First-principles data

* Cd3Hg2S4Se (space group R3m), (11-20) surface, 6.4 Å film: PBE γ_surf 0.28 J/m2
* Zn3S2Se(010) surface (space group Cc), 5.7 Å thick film: PET-OMat-S (machine-learned potential) γ_surf 0.38 J/m2